Simulation summary

With DFT-HSE06, we obtain for the C–B complex (C(N)–B(Al)) in wurtzite aluminum nitride [P63mc] (charge 0, spin 1/2, about C1 symmetry, nucleus: Al with 3 N at 1.87 to 1.90 Å and 1 C at 2.00 Å, 2.0 Å from the atom with the most spin) (remark: the isotropic part lacks core polarization) a ²⁷Al isotropic hyperfine coupling constant of -21.2 MHz and an axial part b of the aluminum-27 hyperfine interaction (A∥ = A_iso + 2b) of 2.48 MHz.

With DD-PBE0 on HSE06 geometries, we obtain for F on O's site next to N on O's site in theta-Al2O3 [C2/m] (charge +1, spin 1/2, on the O site with 3 Al at a mean 1.83 Å and the O site with 3 Al at a mean 1.79 Å, about C1 symmetry, nucleus: Al with 4 O at 1.86 to 1.99 Å and 1 N at 1.88 Å, 1.88 Å from the atom with the most spin) (remark: the isotropic part lacks core polarization) a ²⁷Al isotropic hyperfine coupling constant of -34.7 MHz and an axial part b of the aluminum-27 hyperfine interaction (A∥ = A_iso + 2b) of -0.66 MHz.

Calculations on the H–Al complex (H(i)–Al(Hf)) in ordered Hf0.5Zr0.5O2 [Pc] (polar orthorhombic phase, Hf and Zr in alternate (001) planes, charge -1, spin 1/2, about C1 symmetry, nucleus: Al with 6 O at 1.88 to 2.04 Å, part of the defect, 3.96 Å from the atom with the most spin) with DFT-HSE06 (remark: this charge is never the stable one; the isotropic part lacks core polarization) yield a ²⁷Al isotropic hyperfine coupling constant of 0.23 MHz and an axial part b of the aluminum-27 hyperfine interaction (A∥ = A_iso + 2b) of 0.19 MHz.